Simulation summary

r2SCAN+rVV10 predicts that rutile TiO2 with 1 Bi for Ti and 1 Ta for Ti in 8 formula units (lowest arrangement found, stress-free, space group Cm) (remark: not checked against measurements) has a mean bond length of Bi of 2.262 Å, a shortest bond of Bi of 2.214 Å, an effective coordination number of Bi of 6, a largest displacement of Bi from its ideal site of 0.01 Å, a mean bond length of Ti of 1.936 Å and a shortest bond of Ti of 1.814 Å.